First-principles data

We ran DFT-HSE06 on SrY2IrO6 (P21/c, No. 14) and found that its calculated band gap is 1.76 eV.
When Hg2TeS (P-4m2, No. 115) is calculated with DFT-HSE06, the calculated band gap is 0.00 eV.
We ran r2SCAN+rVV10 on NaLiSnAs2 (C2/m, No. 12) and found that its calculated band gap is 0.23 eV.
When BaCu2Ga3 (P6/mmm, No. 191) is calculated with DFT-r2SCAN, the calculated band gap is 0.00 eV.
When C10H6BrN3S (P-1, No. 2) is calculated with DFT-HSE06, the calculated band gap is 3.23 eV.
When AsPO5 (P212121, No. 19) is calculated with DFT-HSE06, the calculated band gap is 4.53 eV.
We ran DFT-HSE06 on BaAg2TiS4 (I222, No. 23) and found that its calculated band gap is 1.26 eV.
We ran DFT-HSE06 on Pr4CoBr5 (C2/m, No. 12) (remark: 4f levels left out) and found that its calculated band gap is 0.20 eV.
We ran r2SCAN+rVV10 on Rb2CaCl3F (Immm, No. 71) and found that its calculated band gap is 5.80 eV.
When C18H4F4N4S4 (P-1, No. 2) is calculated with DFT-HSE06, the calculated band gap is 1.82 eV.
When Rb3K4NaCl8 (R-3m) is calculated with DFT-HSE06, the calculated band gap is 6.33 eV.
When Ba2CuMn(P2O7)2 (P1, No. 1) is calculated with DFT-HSE06, the calculated band gap is 2.61 eV.
When high-temperature cubic rubidium perchlorate is calculated with DFT-HSE06, the calculated band gap is 7.24 eV.
We ran DFT-HSE06 on Na2Mg(H2P2O7)2·4H2O (P21/m, No. 11) and found that its calculated band gap is 7.34 eV.
When PdAgAu6 (P4/mmm, No. 123) is calculated with DFT-r2SCAN, the calculated band gap is 0.00 eV.
We ran DFT-r2SCAN on NaCa2OsO6 (P21/c, No. 14) and found that its calculated band gap is 0.00 eV.
We ran DFT-HSE06 on Zn2TaMoO6 (P21/m) and found that its calculated band gap is 2.56 eV.
We ran DFT-r2SCAN on Na4UHf3S8 (R-3m, No. 166) and found that its calculated band gap is 0.00 eV.
When YCrBr6 (C2) is calculated with DFT-HSE06, the calculated band gap is 3.02 eV.
We ran DFT-HSE06 on Ba2Cu2PaS5 (C2/m, No. 12) and found that its calculated band gap is 1.25 eV.
When PrPm5N6 (C2/m, No. 12) is calculated with DFT-r2SCAN (remark: 4f levels left out), the calculated band gap is 0.14 eV.
When K2SrCeSe4 (P2/m, No. 10) is calculated with DFT-HSE06, the calculated band gap is 1.69 eV.
We ran r2SCAN+rVV10 on C15H6BrNO3 (P-1) and found that its calculated band gap is 1.57 eV.
When Fe6Co (I4/mmm, No. 139) is calculated with DFT-r2SCAN, the calculated band gap is 0.00 eV.
We ran DFT-r2SCAN on SrFeZnGa2 (P4/mmm, No. 123) and found that its calculated band gap is 0.00 eV.
We ran DFT-HSE06 on CuUBr6 (C2) and found that its calculated band gap is 1.84 eV.
When Ta5S8 (P63/mmc) is calculated with DFT-HSE06, the calculated band gap is 0.00 eV.
When FeNpO4 (P21/c, No. 14) is calculated with DFT-HSE06, the calculated band gap is 1.32 eV.
We ran DFT-HSE06 on RbLiInBr3 (P21/m, No. 11) and found that its calculated band gap is 3.74 eV.
When C14H17NO (P-1, No. 2) is calculated with DFT-HSE06, the calculated band gap is 3.97 eV.
We ran DFT-HSE06 on CsK2InBr4 (P2/m, No. 10) and found that its calculated band gap is 3.94 eV.
When RbNaCeBr6 (P-31c, No. 163) is calculated with DFT-HSE06, the calculated band gap is 2.69 eV.